Simulation summary

r²SCAN gives Zr2TiAl (Fm-3m) a most intense Raman peak of 172 1/cm.